When a Si atom (bonded to 3 H and Si; 2.1 Å above the adsorbate-free surface's top heavy atom) of intact adsorbed Si2H6 on fluorine-terminated m-HfO2(001) with a bridging F density of 7.6 nm⁻² (surface concentration Γ = 0.95 nm⁻²) is calculated with PBEsol ΔSCF on r2SCAN+rVV10 geometries (remark: its lab check passed, but had no case like this; one of several forms of this termination; the surface is metastable, as it has a lower form), the Si 2p3/2 binding energy (referenced to the vacuum level of the adsorbate-free surface, calibrated to one measured line) is 106.24 eV. We ran HSE on a pair made of an yttrium atom occupying a hafnium lattice site and a lanthanum atom occupying a hafnium lattice site in ordered Hf0.5Zr0.5O2 in Pc (polar orthorhombic phase, Hf and Zr in alternate (001) planes, charge -1, spin 1/2, about C1 symmetry, nucleus: Zr with 7 O at 2.04 to 2.30 Å, 4.04 Å from the atom with the most spin) (remark: this charge is never the stable one; the isotropic part is numerically unsure by about 3 MHz; the isotropic part lacks core polarization) and found that its A(⁹¹Zr) principal value (smallest in magnitude) is -9.76 MHz, its zirconium-91 principal hyperfine coupling (intermediate in magnitude) is -10.1 MHz and its largest-magnitude principal value of the ⁹¹Zr hyperfine tensor is -25.9 MHz. When a 4-atom Pd cluster on bare TaC(100) (lowest form found, unreacted with the surface) is calculated with r2SCAN+rVV10 (remark: this method missed its lab check; this method wrongly makes the bulk metal magnetic), the energy per atom relative to the bulk metal is 0.32 eV. We ran r2SCAN+rVV10 on Rh_1 on Mg(0001) and found that its nearest-neighbour distance to Mg at the preferred adsorption site is 2.42 Å, its vertical adatom height in the most favourable adsorption site, referenced to the clean surface's outermost atom is 1.41 Å and its adatom spin moment magnitude (Hirshfeld) at the preferred adsorption site is 0.00 Bohr magnetons. When layered hexagonal ZnO alloyed with Li and Sc (8.33% and 8.33% of the cation sublattice, respectively), flat layers imposed (σ = 0, single SQS configuration, Zn40Li4Sc4O48) is calculated with GGA-PBEsol (remark: not checked against measurements), the cell length a is 3.422 Å and the cell length c is 4.475 Å. When the band of the Ga-O stretch of O bonded to Ga and Mo (mixed with the Mo-O stretch of O bonded to Ga and Mo; one mode per cell) at the reacting site after the step O-MoO2Cl* + H2O → O-MoO2(OH)* + HCl (earlier: MoO2Cl2 binds at O-H and loses Cl as HCl) on amorphous InGaZnO4 with 6.9 OH/nm² (cell area 1.2 nm²) is calculated with GGA-PBEsol (remark: one small patch, and a learned potential made the glass; the product may have lower forms), the avg. bond length (stretching bonds) is 1.841 Å. When dissociative electron attachment to gas-phase MoO2Cl2(THF) yielding Cl⁻ and MoO2Cl(THF) (thf: tetrahydrofuran) is calculated with PBE0-D3(BJ)//ωB97X-D3(BJ) (remark: not checked against measurements), the 0 K thermochemical threshold energy is -0.15 eV. We ran collision-limit rate theory on ωB97M-V//ωB97X-D3(BJ) on the gas-phase reaction ZrF4 + H2O2 → Zr(OOH)F3 + HF (remark: this method missed its lab check on rates; no saddle was found, and the real rate may be far lower) and found that its log10 of an upper limit on the reaction probability per collision at 100 °C in the high-pressure limit is -4.1, its log10 of an upper limit on the reaction probability per collision at 200 °C in the high-pressure limit is -3.2, its log10 of an upper limit on the reaction probability per collision at 300 °C in the high-pressure limit is -2.7 and its log10 of an upper limit on the reaction probability per collision at 400 °C in the high-pressure limit is -2.3. When the reaction Ge-H* + Ta(NMe2)5 → Ge-NMe2* + TaH(NMe2)4 (ligand's swap with surface hydrogen) on H-terminated Ge(100)-(2×1) with one H per dimer atom (1.28 nm² surface cell) is calculated with ωB97M-V//r2SCAN+rVV10 (remark: not checked against measurements), the pre-reaction adsorption energy, negative when bound is -1.00 eV, the E(separated products) − E(separated reactants) is 0.43 eV, the E(adsorbed products) − E(separated reactants), before desorption is -0.40 eV and the ΔE_des of the gaseous product is 0.83 eV. When the band of the bend of OH bonded to In (mixed with the torsion of OH bonded to Si; Si-O stretch of OH bonded to In and Si; 2 modes per cell) at the reacting site before the step In-O-H* + HfCl4 → In-O-HfCl3* + HCl (earlier: InMe3 binds at O-H and loses Me as CH4, then H2O replaces the grafted group's Me with OH, releasing CH4 (twice)) on α-cristobalite SiO2(101) with 4.9 single silanols per nm² (1.6 nm² cell) is calculated with rev-vdW-DF2 (remark: not checked against measurements), the surface-normal component of the infrared intensity per cell is 14 km/mol. We ran transition-state theory with Eckart tunneling on CCSD(T)//ωB97X-D3(BJ) on the abstraction reaction Al(C2H5)3 + H → Al(CH3CH)(C2H5)2 + H2 in the gas phase (remark: this method's rates of abstraction were about tenfold off measurements) and found that its log₁₀ of the second-order rate constant (cm³ molecule⁻¹ s⁻¹) in the infinite-pressure limit at 100 °C is -12.7, its log₁₀ of the second-order rate constant (cm³ molecule⁻¹ s⁻¹) in the infinite-pressure limit at 200 °C is -12.2, its log₁₀ of the second-order rate constant (cm³ molecule⁻¹ s⁻¹) in the infinite-pressure limit at 300 °C is -11.8 and its log₁₀ of the second-order rate constant (cm³ molecule⁻¹ s⁻¹) in the infinite-pressure limit at 400 °C is -11.5. When randomly placed Ta atoms on W sites in W (tungsten) in Im-3m (12.0 for every 100 atomic sites of the perfect crystal) is calculated with r2SCAN on PBEsol geometries, the electronic density of states at the Fermi energy, N(EF) is 0.34 states/(eV atom). When the reaction AlMe3 → AlMe2* + Me* (dissociative adsorption) on bare Cu2O(111) (1.24 nm² supercell) is calculated with r2SCAN+rVV10 (remark: the reference surface relaxed to a lower form), the post-reaction bond distance R(Al-O) of the newly formed bond is 1.87 Å and the post-reaction bond distance R(C-Cu) of the newly formed bond is 1.90 Å. We ran DD-r2SCAN on Ca on Ga's site next to a vacancy of O in β-Ga2O3 in C2/m (in its lowest form at each charge) (remark: not checked against measurements) and found that its relaxation volume ΔV_rel of the +1 charge state, Fermi energy at the valence band edge is 8.8 Å^3, its relaxation volume (charge state +1, electron reservoir at the CBM) is 16.0 Å^3, its slope of defect formation energy vs. (001) biaxial tensile strain, charge state +1, Fermi level at VBM is -104 meV/% and its dE^f/dε under [100] uniaxial tension, charge state +1, EF = EV is -29 meV/%. When amorphous Zn2SiO4 with one added Ga atom (q = +3, midgap Fermi level, mean over the most stable site in each supercell) is calculated with DD-PBE0 on r2SCAN geometries (remark: not checked against measurements; a learned potential made the glass), the solution energy relative to a free Ga atom is -5.28 eV. When HCHO* → HCO* + H* on ethylbenzene-precovered Mo(110) (1.7 molecules/nm²) (1.75 nm² cell, PhEt: ethylbenzene) is calculated with RPBE//rev-vdW-DF2 (remark: not checked against measurements; the search may have missed a lower arrangement of the layer), the energy of reaction with all species adsorbed separately is -0.46 eV. When randomly placed Zr atoms on Al sites in RuAl (ruthenium aluminide) in Pm-3m (24% of Al sites, equivalent to 11.8 per 100 total lattice sites) is calculated with LDA on PBEsol geometries, the electronic density of states at the Fermi energy, N(EF) is 0.78 states/(eV atom). When RuSi (ruthenium monosilicide) in Pm-3m (pure shear stress on the (112) plane in the [-1-11] direction) is calculated with r²SCAN, the lowest phonon frequency on a small supercell's q-grid at shear strain γ = 10.5% (zone-center acoustic modes omitted, negative for an unstable mode) is 2.86 THz and the lowest phonon frequency on a small supercell's q-grid at shear strain γ = 14% (zone-center acoustic modes omitted, negative for an unstable mode) is 2.08 THz. When the reaction Co(acac)3* → Co(acac)2* + acac* on Si-terminated CoSi2(111) precovered with 2.0 acac per nm² (1.49 nm² cell, acac: acetylacetonate) is calculated with harmonic transition-state theory on RPBE//rev-vdW-DF2 (remark: the surface itself rearranges; a lower path may have been missed; DFT didn't follow the whole path; may be too fast, as any rise to the separated fragments isn't counted), the log10 of the unblocked reaction probability per gas-surface encounter at 300 °C (no blocking by the layer) is -45.4. We ran HISS on F on O's site in amorphous Ga-Zn oxide (Ga:Zn = 1:1) (at an O site originally bonded to Ga at 1.85 Å, Ga at 1.89 Å, Zn at 1.97 Å) (remark: a learned potential made the glass; not checked against measurements; one site in one model; a lower form exists) and found that its Fermi level, counted upwards from the conduction band minimum, at which the ion takes two electrons and parts into a neutral O vacancy and a distant ion (charge +1) is -0.07 eV. We ran optB88-vdW//rev-vdW-DF2 on dissociation of adsorbed AlCl3 into AlCl2* and Cl* on Al-terminated Al3Ta(110) bearing 3.6 N(CH3)2 per nm² (surface cell area 1.4 nm²) (remark: the same calculation in rev-vdW-DF2 missed its lab check on clean surfaces' barriers; no saddle, and the path may rise further) and found that its proposed-path barrier height above the adsorbed initial state is 0.91 eV and its maximum energy along the proposed reaction path, relative to the gas-phase reactant is -0.90 eV. We ran r2SCAN+rVV10 on W_1 on Ti(0001) (remark: this method missed its lab check on barriers; functionals disagree on its spin) and found that its surface migration energy by the hopping mechanism, easiest direction is 0.092 eV and its adatom–surface atom exchange barrier, Eex is 1.117 eV. When AlAs (space group F-43m) doped with O to 1.4×10²¹ cm⁻³ (6.25% substitution of As) (neutral dopants in a periodic supercell, lattice constants fixed at the undoped r2SCAN values, 3m site symmetry, without SOC) is calculated with LAK on r2SCAN geometries (remark: not checked against measurements), the total magnetization per dopant atom is 1 Bohr magnetons, the atom-resolved magnetic moment M(O) is 0.07 Bohr magnetons and the mag. moment on the atoms bonded to O is 0.19 Bohr magnetons. We ran RPBE//rev-vdW-DF2 on Ru(C6H6)(chd)* → Ru(cyclo[CCHCHCHCHCH])(chd)* + H* on Ru(0001) with 7.5 CO/nm² preadsorbed (1.59 nm² cell, chd: 1,3-cyclohexadiene) (remark: this method puts whole depositions too far uphill; an adsorbate's ring lies on the surface, and has nearly left its metal) and found that its energy of reaction with all species adsorbed separately is -0.41 eV. When the gas-phase reaction SiI2(CH3)2 + HI → SiI3CH3 + CH4 is calculated with transition-state theory with Eckart tunneling on ωB97M-V//ωB97X-D3(BJ) (remark: this method missed its lab check on rates), the base-10 logarithm of the high-pressure-limit probability of reaction per collision at 100 °C is -30.9, the base-10 logarithm of the high-pressure-limit probability of reaction per collision at 200 °C is -25.3, the base-10 logarithm of the high-pressure-limit probability of reaction per collision at 300 °C is -21.6 and the base-10 logarithm of the high-pressure-limit probability of reaction per collision at 400 °C is -19.0. We ran r2SCAN+rVV10 on an O atom (bonded to C and Ti, and to Si of the surface; one of 3 alike) of intact adsorbed Ti(OMe)4 on bare NiSi(010), in the setting Pnma, whose b is the shortest axis (coverage 0.89 per nm²) (remark: the thin slab distorts; the surface is metastable, as it has a lower form; partly dissociated, with a bond stretched by over 18%) and found that its length of the O–C bond is 1.43 Å, its length of the O–Ti bond is 2.09 Å, its O–Si bond length to the surface is 1.75 Å and its Δz above the uppermost heavy atom of the adsorbate-free surface is 1.7 Å. When the band of the bend of OH bonded to two Al (the highest in wavenumber of 3 such; one mode per cell) at the reacting site before the step O-H* + SiPh(OMe)3 → O-SiPh(OMe)2* + MeOH on (0001)-oriented α-Al2O3 with a hydroxylated surface (15.3 bridging OH sites/nm²) (cell area 1.4 nm²) is calculated with r2SCAN+rVV10 (remark: such values missed their lab check in r2SCAN+rVV10), the ω_harm is 931 cm-1 and the harmonic wavenumber ν̃ of the deuterated analogue (D instead of H) is 706 cm-1. When the TS for the homogeneous vapor-phase exchange of ligands that converts MoCl4 and Al(C2H5)3 into Mo(C2H5)Cl3 and Al(C2H5)2Cl (on the triplet potential energy surface, elementary step 2 of 2) is calculated with ωB97X-V, the d(Mo–Cl) for the bond broken by the reaction is 2.59 Å, the MBO of the Mo–Cl bond that breaks in the reaction is 0.52, the d(Al–C) for the bond broken by the reaction is 2.23 Å, the MBO of the Al–C bond that breaks in the reaction is 0.33, the distance between the Mo and C atoms that become bonded in the reaction is 2.21 Å and the bond order (Mayer) of the Mo–C bond formed on going from reactants to products is 0.80. We ran rev-vdW-DF2 on a bilayer of α-In2Se3-type In2Te3 (fourfold side up) on α-In2Se3-type In2Te3 (fourfold side down) in AbBcA CaBbC stacking (stacking sequence read from the bottom up, capital letters denote anions) (remark: not checked against measurements; a layer's own planes slip at some shifts, so it may keep its form only by symmetry; a layer's own planes begin to slip between the stable stackings; sensitive to the choice of valence shells) and found that its E − E(AbBcA BcAaB) is 43.85 meV per unit cell. We ran rev-vdW-DF2 on Hhfac adsorbed on Ir(100) (Hhfac: hexafluoroacetylacetone (enol)) (remark: this method missed its lab check) and found that its E_ads (negative if bound) is -2.43 eV and its formation energy ΔEf with respect to gaseous H2O, CH4, HF and H2 is 7.32 eV. We ran HSE on a silver atom occupying a zinc lattice site in zincite (zinc oxide) (lowest formation energy configuration for each q) (remark: a doubtful electronic state; not checked against measurements) and found that its ΔE^f (q = 0, hydrostatic, ΔV/V0 = -1.5%) is 97 meV, its ΔE^f (q = 0, hydrostatic, ΔV/V0 = +1.5%) is -95 meV, its change in defect formation energy at +2% biaxial strain in the (001) plane for charge state 0 is -230 meV and its formation energy at -1% strain under [100] uniaxial stress relative to the unstrained crystal, charge state 0, energetically most favourable orientation is 22 meV. We ran HSE06 + transition-state theory with r2SCAN prefactors on (O2)_i in amorphous In–Ga–Zn–O (In:Ga:Zn = 1:4:1) (averaged over sites lining the voids) (remark: a learned potential made the glass; not checked against measurements; it may sooner change its charge at most sites; a lower hop is often missed; one hop doesn't show how mobile it is) and found that its log10 of the lowest-barrier hop rate per second for O2 migration, charge 0, at 100 °C is -18.4, its log10 of the lowest-barrier hop rate per second for O2 migration, charge 0, at 250 °C is -9.6 and its log10 of the lowest-barrier hop rate per second for O2 migration, charge 0, at 400 °C is -4.8.